First-principles data

Ni₃O(OH)₄ (P3̄m1, #164); r²SCAN+U+rVV10; bulk modulus B_0 81 GPa